1. GeSe (germanium selenide) [Pmn21, no. 31], start: r²SCAN, carriers: electrons: G₀W₀@r2SCAN, with spin-orbit coupling where it matters, at 300 K m*_DOS (electrons, G0W0) 0.33 m_e